Q: What does vdW-DF3-opt2 give for Br6Ca2Pb [P-31m]?
A: The bulk modulus K is 16 GPa.

Task: estimate the r²SCAN result for CdMgPd2Sr [I-4m2].
Answer: bulk modulus K 66 GPa

Task: estimate the PBEsol result for Mg2SnTe4 [I-42m].
Answer: bulk modulus K 20 GPa

Q: What does MACE-MPA-0 (machine-learned potential) give for Ag12FeIn3 [P4/mmm]?
A: The bulk modulus K is 76 GPa.

Q: What does r²SCAN give for Al4CuNiRu2 [P4mm]?
A: The bulk modulus K is 181 GPa.

Task: estimate the vdW-DF2 result for BrRhTe [P3m1].
Answer: bulk modulus K 28 GPa

Task: estimate the PBEsol result for Rh5RuAl6 [Cmmm].
Answer: bulk modulus K 215 GPa

Q: What does PET-OMAD-S (machine-learned potential) give for Pb6Se5Te [P-3m1]?
A: The bulk modulus K is 46 GPa.

Q: What does PBEsol give for Nb3MoN2 [P3m1]?
A: The bulk modulus K is 258 GPa.

Task: estimate the MACE-MPA-0 (machine-learned potential) result for Fe2Pd7 [P-31m].
Answer: bulk modulus K 161 GPa

Q: What does MACE-MPA-0 (machine-learned potential) give for In2Se6Sn3 [P-31m]?
A: The bulk modulus K is 41 GPa.

Task: estimate the HISS result for C40 tantalum digermanide.
Answer: bulk modulus K 179 GPa

Q: What does r²SCAN give for In2MoO6 [I-42m]?
A: The bulk modulus K is 152 GPa.

Task: estimate the PET-OMAD-S (machine-learned potential) result for AsAuPb [P213].
Answer: bulk modulus K 74 GPa

Task: estimate the PBEsol result for CrMn8Ta6V [I4/mmm].
Answer: bulk modulus K 260 GPa

Task: estimate the SevenNet-l3i5 (machine-learned potential) result for Mg2AgO6Br [R3].
Answer: bulk modulus K 123 GPa

Q: What does r²SCAN give for Mo2Co [I4/mcm]?
A: The bulk modulus K is 280 GPa.

Task: estimate the rVV10 result for magnesium molybdate (MgMoO4) [C2/c].
Answer: bulk modulus K 59 GPa

Task: estimate the PET-OMat-S (machine-learned potential) result for Ca2MgSe3 [Immm].
Answer: bulk modulus K 50 GPa

Task: estimate the MACE-MPA-0 (machine-learned potential) result for Ag3As2Na3 [R-3m].
Answer: bulk modulus K 31 GPa

Task: estimate the PBEsol result for Ba2BrInO3 [P4/nmm].
Answer: bulk modulus K 61 GPa

Q: What does SevenNet-l3i5 (machine-learned potential) give for O3SbSc3 [C2/m]?
A: The bulk modulus K is 82 GPa.

Task: estimate the LDA result for CsMg4SbAs2 [P4/mmm].
Answer: bulk modulus K 33 GPa

Q: What does PBEsol give for In4MnPd5 [P4/mmm] (remark: not the ground state)?
A: The bulk modulus K is 142 GPa.

Q: What does SevenNet-0 (machine-learned potential) give for copper aluminum diselenide (CuAlSe2) [Pmn21]?
A: The bulk modulus K is 56 GPa.
Experiment gives CuAlSe2 (chalcopyrite, I-42d) a bulk modulus of 84 GPa.

Task: estimate the PET-OMat-S (machine-learned potential) result for AgMoNiRh [P4mm].
Answer: bulk modulus K 182 GPa

Q: What does rev-vdW-DF2 give for boron triiodide (BI3) [P63/m] (at 8 GPa)?
A: The bulk modulus K is 48 GPa.

Q: What does PET-OMat-S (machine-learned potential) give for GaNi2S3 [Cc]?
A: The bulk modulus K is 90 GPa.

Task: estimate the MACE-MPA-0 (machine-learned potential) result for Ta7Cr [I4/mmm].
Answer: bulk modulus K 212 GPa

Q: What does SevenNet-l3i5 (machine-learned potential) give for YTiAu6 [Pmm2]?
A: The bulk modulus K is 112 GPa.

Q: What does HSEsol give for Ge2Pt2Zn [P-3m1] (at 8 GPa)?
A: The bulk modulus K is 195 GPa.

Task: estimate the PET-OMat-S (machine-learned potential) result for UPdAs2 [P4/nmm].
Answer: bulk modulus K 110 GPa